Crystal  Symmetry  System  Theory  Remark  Result
InSc₃C  R3̄m, rhombohedral  Tl on the In site (Tl_In), 1/7 substitution  r²SCAN  doubtful: the average over energy may be far from the value at the Fermi level itself, and can even change the other way  density of states N(E) averaged over approximately EF ± 0.4 eV 0.204 states/eV per atom
Sn₂Cu₂NiSb₂  Cm, monoclinic  -  GGA-PBEsol  -  density of states N(E) averaged over approximately EF ± 0.4 eV 0.417 states/eV per atom
CuRuSr₂O₆  R3, rhombohedral  -  GGA-PBEsol  -  density of states N(E) averaged over approximately EF ± 0.4 eV 0.536 states/eV per atom; spin polarization ratio near the Fermi energy 44.29 %; maximum site-projected spin moment 1.042 Bohr magnetons
InRuLa₃  R3c, rhombohedral  -  MS1  -  density of states N(E) averaged over approximately EF ± 0.4 eV 0.771 states/eV per atom
CuAgK₂F₆  I4/mmm, tetragonal  -  v2-sregTM  -  density of states N(E) averaged over approximately EF ± 0.4 eV 0.328 states/eV per atom
Ti₂WTa₃C₆  P1̄, triclinic  neutral Ti vacancy defect (v_Ti), periodic cell with 24 atoms  HSE03+SOC  -  density of states N(E) averaged over approximately EF ± 0.4 eV 0.234 states/eV per atom
In₃PtTi₁₂  P4/mmm, tetragonal  -  r²SCAN  -  density of states N(E) averaged over approximately EF ± 0.4 eV 1.282 states/eV per atom
ZnPd₆Mo  P4/mmm, tetragonal  -  BEEF-vdW  -  density of states N(E) averaged over approximately EF ± 0.4 eV 0.704 states/eV per atom